Calculated properties

Formula & Space group & Functional & E_f [eV per atom] \\
\hline
Cu2Nb3S6Te & #38 & PET-OMAD-S (machine-learned potential) & -0.86 \\
NiW & #166 & DFT-PBE & 0.24 \\
HoNd4Mn2Sb & #140 & DFT-PBE & -0.19 \\
BaBiO2I & #63 & SevenNet-0 (machine-learned potential) & -1.92 \\
CsCu4As3 & #123 & PET-OMat-S (machine-learned potential) & -0.10 \\
In2AlN2As & #44 & DFT-PBEsol & -0.28 \\
ordered Ge0.75Si0.25 & #12 & DFT-PBE & 0.01 \\
K3Ta2NbO9 & #123 & DFT-PBEsol & -2.69 \\